First-principles data

r2SCAN predicts that Sr₄Li₂Si₄ON₈ [P4/mnc, No. 128] has a mean electron effective mass of 0.66 m_e. r2SCAN predicts that Cs4K3NaF8 [R-3m] has a formation energy of -2.84 eV/atom.